Q: What does HSE06 ΔSCF on r²SCAN+rVV10 geometries give for an O atom (bonded to W) of intact adsorbed WOF4 on hydroxylated (0001) surface of α-Al2O3 with a bridging OH density of 15.3 nm⁻² (coverage 0.73 × 10¹⁴ cm⁻²) (remark: its lab check passed, but had no case like this; less sure, as electrons probably drifted into a level that the hole pulls down)?
A: The O 1s XPS binding energy referred to the vacuum level of the surface before adsorption and calibrated to a single measured peak is 536.87 eV and the XPS chemical shift of O 1s from the substrate component is 2.71 eV.

Q: What does PBEsol ΔSCF on r²SCAN geometries give for an O atom (bonded to 2 Hf at 2.01 to 2.10 Å and 1 Ta at 2.38 Å; 1.8 Å from the defect's centre; 2.2 Å into the amorphous HfO2 from the electrode's outer plane) at an O vacancy (3.8 Å into the amorphous HfO2 from the electrode's outer plane) in a stack of sandwich of non-crystalline HfO2 between TaN(001) slabs (oxygen content raised by 4.8 atoms per nm²) (remark: atoms' shifts narrowly missed their lab check; one small model of the interface; the stack has a lower, rebuilt form; the oxide's binding energies are probably too high)?
A: The EB(O 1s) relative to EF, calibrated to one measured peak is 531.07 eV.

Task: estimate the HSE06 ΔSCF on r²SCAN+rVV10 geometries result for a surface O atom (bonded to 2 Si; 1.4 Å below the surface's top heavy atom; one of 4 alike) of α-cristobalite SiO2(101) with 4.9 NH2 per nm² (remark: its lab check passed, but had no case like this; one of several forms of this termination; the surface is metastable, as it has a lower form).
Answer: O 1s BE (vs. E_vac, one-point calibration to experiment) 536.50 eV and XPS chemical shift of O 1s from the substrate component 0.20 eV

Task: estimate the PBEsol ΔSCF on r²SCAN+rVV10 geometries result for an O atom (bonded to Mo, and to Ti of the surface) of intact adsorbed MoO2Cl2 on bare TiO2 anatase (101) surface (coverage 0.86 × 10¹⁴ cm⁻²) (remark: its lab check passed, but had no case like this; partly dissociated, with a bond stretched by over 18%).
Answer: O 1s XPS binding energy referred to the vacuum level of the surface before adsorption and calibrated to a single measured peak 536.35 eV and XPS chemical shift of O 1s from the substrate component 0.68 eV

Task: estimate the r²SCAN ΔSCF on r²SCAN+rVV10 geometries result for an O atom (bonded to Ru) of intact adsorbed RuO4 on bare Cu(111) (coverage 1.14 per nm²) (remark: its lab check passed, but had no case like this; a charge-transfer final state, so the main line may lie higher).
Answer: EB(O 1s) (EF = 0, calibrated to one experimental line) 529.52 eV

Task: estimate the r²SCAN ΔSCF on r²SCAN+rVV10 geometries result for an O atom (in C2H3O2; bonded to C; accepting an H bond from N) of reacted acetic acid (split into C2H3O2 (on Hf) and H (on N)) on aminated monoclinic HfO2(001) (bridging NH2: 3.8 nm⁻², bridging OH: 3.8 nm⁻²) (coverage 0.95 × 10¹⁴ cm⁻²) (remark: its lab check passed, but had no case like this; the surface is metastable, as it has a lower form; other products may be lower).
Answer: O 1s XPS binding energy referred to the vacuum level of the surface before adsorption and calibrated to a single measured peak 536.19 eV, XPS chemical shift of O 1s from the substrate component 1.48 eV, initial-state term of ΔEB(O 1s) relative to the substrate line 0.17 eV and relaxation contribution to the O 1s chemical shift with respect to the substrate peak 1.31 eV

Task: estimate the PBEsol ΔSCF on r²SCAN+rVV10 geometries result for an O atom (in O3Ru; bonded to Ru, and to Si of the surface; accepting an H bond from O) of reacted RuO4 (split into O2Ru (on Si) and 2 × O (on Si)) on Si(100)-(2×1) with every dimer capped by one OH and one H, the OH groups aligned on one side of the row (coverage 0.85 × 10¹⁴ cm⁻²) (remark: its lab check passed, but had no case like this; other products may be lower; less sure, as electrons probably drifted into a level that the hole pulls down).
Answer: O 1s XPS binding energy referred to the vacuum level of the surface before adsorption and calibrated to a single measured peak 534.63 eV

Q: What does r²SCAN ΔSCF on r²SCAN+rVV10 geometries give for an O atom (bonded to C and Si, and to Ga of the surface) of intact adsorbed Si(OEt)4 on bare amorphous InGaZnO4 (coverage 0.86 per nm²) (remark: its lab check passed, but had no case like this; one small patch, and a learned potential made the glass; at best metastable, as a reacted form is lower)?
A: The O 1s XPS binding energy referred to the vacuum level of the surface before adsorption and calibrated to a single measured peak is 537.58 eV, the XPS chemical shift of O 1s from the substrate component is 1.54 eV, the initial-state term of ΔEB(O 1s) relative to the substrate line is 0.66 eV and the relaxation contribution to the O 1s chemical shift with respect to the substrate peak is 0.88 eV.

Q: What does r²SCAN ΔSCF on r²SCAN+rVV10 geometries give for an O atom (bonded to C and Si, and to Al of the surface) of intact adsorbed SiMe3(OMe) on clean (110) surface of NiAl (coverage 1.08 × 10¹⁴ cm⁻²) (remark: its lab check passed, but had no case like this; the hole is probably overscreened in this small cell)?
A: The EB(O 1s) (EF = 0, calibrated to one experimental line) is 533.14 eV.

Q: What does r²SCAN ΔSCF on r²SCAN+rVV10 geometries give for an O atom (bonded to H and C, and to In of the surface) of intact adsorbed EtOH on clean (110) surface of InP (coverage 0.68 × 10¹⁴ cm⁻²) (remark: its lab check passed, but had no case like this)?
A: The O 1s XPS binding energy referred to the vacuum level of the surface before adsorption and calibrated to a single measured peak is 538.06 eV.

Q: What does RPBE ΔSCF on r²SCAN+rVV10 geometries give for an O atom (bonded to S) of intact adsorbed SO2 on clean Rh(111) (coverage 1.01 × 10¹⁴ cm⁻²)?
A: The EB(O 1s) (EF = 0, calibrated to one experimental line) is 530.00 eV.

Task: estimate the RPBE ΔSCF on r²SCAN+rVV10 geometries result for an O atom (bonded to H and C, and to Ir of the surface) of intact adsorbed EtOH on bare Ir(111) (coverage 0.98 per nm²).
Answer: EB(O 1s) (EF = 0, calibrated to one experimental line) 532.66 eV

Q: What does RPBE ΔSCF on r²SCAN+rVV10 geometries give for an O atom (bonded to C and Si, and to Ru of the surface; one of 2 alike) of intact adsorbed Si(OEt)4 on O(2×2)/Ru(0001) surface with hcp-site O at 1/4 ML coverage (coverage 0.99 × 10¹⁴ cm⁻²) (remark: its lab check passed, but had no case like this)?
A: The EB(O 1s) (EF = 0, calibrated to one experimental line) is 532.38 eV.

Task: estimate the PBEsol ΔSCF on r²SCAN+rVV10 geometries result for an O atom (bonded to N, and to Ti of the surface) of intact adsorbed NO on (111)-oriented TiN with O on every N site of the next growth layer and H attached to one of every three such O atoms (coverage 1.08 × 10¹⁴ cm⁻²) (remark: its lab check passed, but had no case like this; an idealized termination; a bond of the surface opens).
Answer: EB(O 1s) (EF = 0, calibrated to one experimental line) 531.00 eV